1. Bi(0001) on K-ended KMgF3(001) (cubic perovskite structure): r2SCAN+rVV10 with HSE06 band edges electron barrier 5.55 eV